Calculated properties

Q: What does r²SCAN-D4//ωB97X-D3(BJ) give for dissociative electron attachment to gas-phase Ti(O)H₂ yielding Ti(O)H⁻ + H (remark: not checked against measurements)?
A: The thermochemical onset at 0 K is 1.45 eV.

Task: estimate the ωB97X-D3(BJ) result for gaseous SnMe(CF3)⁺ (doublet, cation of: methyl(trifluoromethyl)tin).
Answer: Hirshfeld atomic charge of Sn 0.85 e, q_Hirshfeld(CH₃) 0.10 e, Hirshfeld charge on the CF₃ group 0.05 e, unpaired spin population on tin from Hirshfeld analysis 0.57, integrated Hirshfeld spin density on the methyl group 0.17 and CF3 Hirshfeld spin population 0.26